First-principles data

When In on O's site in IrO2 [P42/mnm] is calculated with r2SCAN meta-GGA, the In Bader charge is 1.37 e, the local magnetic moment on In is 0 μB, the V_rel is 14.2 Å3, the shortest indium-oxygen distance is 2.08 angstrom and the shortest indium-iridium distance is 2.42 angstrom.

We ran DD-r²SCAN on the fluorine–magnesium complex (F_i–Mg_Si) in 4H-SiC [P63mc] (at the k site of Si, total magnetic moment 1 μ_B for q = 0 and 0 μ_B for q = -1) (remark: such values missed their lab check) and found that its vertical emission energy for radiative electron capture at charge state 0 is 1.70 eV, its vertical absorption energy for exciting an electron from the defect at charge -1 to the conduction band is 2.68 eV, its classical (Franck-Condon) emission energy for radiative hole capture at charge -1 is 0.82 eV and its vertical photoionization energy for hole emission from charge state 0 is 1.80 eV.